First-principles data

Compound  Space group  Functional  Result
Sn2AsP  R-3m  DFT (r2SCAN)  second-order elastic constant C$_{11}$ 135 GPa; second-order elastic constant C$_{12}$ 42.4 GPa; second-order elastic constant C$_{13}$ 52.6 GPa; second-order elastic constant C$_{33}$ 125 GPa; second-order elastic constant C$_{44}$ 56.4 GPa; second-order elastic constant C$_{14}$ 14.3 GPa
Al$_{4}$GaAu$_{3}$Y$_{2}$  P$\bar{4}$m2  DFT (r2SCAN)  second-order elastic constant C$_{11}$ 166 GPa; second-order elastic constant C$_{12}$ 57.7 GPa; second-order elastic constant C$_{13}$ 91.5 GPa; second-order elastic constant C$_{33}$ 152 GPa; second-order elastic constant C$_{44}$ 38.6 GPa; second-order elastic constant C$_{66}$ 40.5 GPa
Ga$_{6}$MnLa$_{2}$  Fm$\bar{3}$m  DFT (r2SCAN)  second-order elastic constant C$_{11}$ 146 GPa; second-order elastic constant C$_{12}$ 32.0 GPa; second-order elastic constant C$_{44}$ 38.0 GPa
USm$_{2}$S$_{5}$  Pnma  DFT (r2SCAN)  second-order elastic constant C$_{11}$ 116 GPa; second-order elastic constant C$_{12}$ 54.4 GPa; second-order elastic constant C$_{13}$ 50.7 GPa; second-order elastic constant C$_{22}$ 156 GPa; second-order elastic constant C$_{23}$ 48.8 GPa; second-order elastic constant C$_{33}$ 133 GPa
Zn$_{2}$NiSr$_{2}$  C2/m  DFT (r2SCAN)  second-order elastic constant C$_{46}$ 1.8 GPa
Cu$_{3}$Pd$_{4}$Sb$_{2}$  C2/m  DFT (r2SCAN)  second-order elastic constant C$_{46}$ 0.8 GPa
Ag3Zn2Al3  P-1  DFT (r2SCAN)  second-order elastic constant C$_{11}$ 178 GPa; second-order elastic constant C$_{12}$ 79.7 GPa; second-order elastic constant C$_{13}$ 54.9 GPa; second-order elastic constant C$_{22}$ 126 GPa; second-order elastic constant C$_{23}$ 91.2 GPa; second-order elastic constant C$_{33}$ 119 GPa
Cr$_{2}$LaB$_{6}$  Immm  DFT (r2SCAN)  second-order elastic constant C$_{44}$ 216 GPa; second-order elastic constant C$_{55}$ 203 GPa; second-order elastic constant C$_{66}$ 206 GPa
Ca$_{3}$Sr$_{4}$  Immm  DFT (r2SCAN)  second-order elastic constant C$_{11}$ 22.0 GPa; second-order elastic constant C$_{12}$ 10.8 GPa; second-order elastic constant C$_{13}$ 11.8 GPa; second-order elastic constant C$_{22}$ 15.6 GPa; second-order elastic constant C$_{23}$ 15.7 GPa; second-order elastic constant C$_{33}$ 17.1 GPa
GaMg$_{2}$Ca  Cmcm  DFT (r2SCAN)  second-order elastic constant C$_{11}$ 73.8 GPa; second-order elastic constant C$_{12}$ 24.9 GPa; second-order elastic constant C$_{13}$ 34.3 GPa; second-order elastic constant C$_{22}$ 78.8 GPa; second-order elastic constant C$_{23}$ 15.9 GPa; second-order elastic constant C$_{33}$ 61.4 GPa
Ga$_{2}$Ba$_{5}$As  I4/mcm  DFT (r2SCAN)  second-order elastic constant C$_{11}$ 43.3 GPa; second-order elastic constant C$_{12}$ 16.9 GPa; second-order elastic constant C$_{13}$ 17.4 GPa; second-order elastic constant C$_{33}$ 31.3 GPa; second-order elastic constant C$_{44}$ 13.9 GPa; second-order elastic constant C$_{66}$ 17.6 GPa
Mn4Al11  P-1  DFT (r2SCAN)  second-order elastic constant C$_{44}$ 73.0 GPa; second-order elastic constant C$_{55}$ 81.4 GPa; second-order elastic constant C$_{66}$ 71.7 GPa; second-order elastic constant C$_{14}$ 2.3 GPa; second-order elastic constant C$_{15}$ -7.7 GPa; second-order elastic constant C$_{16}$ -13.3 GPa
AgBaF$_{5}$  P$\bar{1}$  DFT (r2SCAN)  second-order elastic constant C$_{11}$ 55.2 GPa; second-order elastic constant C$_{12}$ 31.7 GPa; second-order elastic constant C$_{13}$ 23.1 GPa; second-order elastic constant C$_{22}$ 44.4 GPa; second-order elastic constant C$_{23}$ 31.6 GPa; second-order elastic constant C$_{33}$ 79.6 GPa
Mo$_{2}$YGe$_{2}$C  P4/mmm  DFT (r2SCAN)  second-order elastic constant C$_{11}$ 380 GPa; second-order elastic constant C$_{12}$ 78.2 GPa; second-order elastic constant C$_{13}$ 99.2 GPa; second-order elastic constant C$_{33}$ 263 GPa; second-order elastic constant C$_{44}$ 57.9 GPa; second-order elastic constant C$_{66}$ 56.5 GPa
C$_{13}$H$_{13}$N$_{3}$O$_{2}$  P2$_{1}$  r²SCAN+rVV10  second-order elastic constant C$_{44}$ 9.4 GPa; second-order elastic constant C$_{55}$ 5.5 GPa; second-order elastic constant C$_{66}$ 3.9 GPa; second-order elastic constant C$_{15}$ 2.2 GPa; second-order elastic constant C$_{25}$ -0.5 GPa; second-order elastic constant C$_{35}$ 2.6 GPa
Sn$_{2}$AgSe$_{3}$  Immm  DFT (r2SCAN)  second-order elastic constant C$_{11}$ 90.9 GPa; second-order elastic constant C$_{12}$ 37.3 GPa; second-order elastic constant C$_{13}$ 51.4 GPa; second-order elastic constant C$_{22}$ 124 GPa; second-order elastic constant C$_{23}$ 37.5 GPa; second-order elastic constant C$_{33}$ 84.2 GPa